Simulation summary

When the (100) surface of CaMnSb2 in P4/nmm (6.4 Å film) is calculated with DFT (r2SCAN) (remark: not the ground state), the net spin moment is 0.67 μ_B/atom.

When an isolated sheet of monoclinic CrPd₂O₆ in #12 (thickness of 3 layers) is calculated with r2SCAN+rVV10, the net spin moment is 0.22 μ_B/atom.

We ran DFT (r2SCAN) on CoCu2Al2 in I4mm and found that its net spin moment is 0.15 μ_B/atom.

We ran DFT (r2SCAN) on a (0001)-oriented surface of trigonal Mn₂PtNi₉ in #164 (6.1 Å thin film) and found that its net spin moment is 1.27 μ_B/atom.

When the (11-20) surface of ErCuGe in P63mc (4.2 Å film) is calculated with DFT (PBEsol), the net spin moment is 0.87 μ_B/atom.

When a (110) film of MnFe2Ge (about 8 Å thick) is calculated with hybrid DFT (HSE06), the net spin moment is 2.25 μ_B/atom.

We ran DFT (PBEsol) on orthorhombic Mn₂Fe₃Co₆Ge in #71 and found that its net spin moment is 1.94 μ_B/atom.

We ran DFT (PBEsol) on the (311) surface of Pu3Ga in Pm-3m (8.0 Å film) (remark: not the ground state) and found that its net spin moment is 4.30 μ_B/atom.

When a (0001)-oriented surface of trigonal CoNi₃Cu₂ in #164 (18.2 Å thin film) is calculated with DFT (PBEsol), the net spin moment is 0.56 μ_B/atom.

When trigonal BaMnWO₆ in #149 is calculated with TASK, the net spin moment is 0.33 μ_B/atom.

We ran HSEsol on tetragonal MnFePtNi₃ in #99 and found that its net spin moment is 1.64 μ_B/atom.

When a (100)-oriented surface of orthorhombic Fe₂Co₅Si in #55 (12.0 Å thin film) is calculated with DFT (PBEsol), the net spin moment is 1.41 μ_B/atom.

When tetragonal Co₃Pd in #139 is calculated with DFT (PBEsol), the net spin moment is 1.38 μ_B/atom.

When a (100)-oriented surface of tetragonal MoFe₄ in #87 (9.6 Å thin film) is calculated with DFT (r2SCAN) (remark: doubtful), the net spin moment is 1.93 μ_B/atom.

When monoclinic NpSe₃ in #11 is calculated with PBEsol+D4, the net spin moment is 0.75 μ_B/atom.

When the (10-11) surface of Ti2Cr2C3 in R-3m (5.1 Å film) is calculated with DFT (PBEsol), the net spin moment is 0.24 μ_B/atom.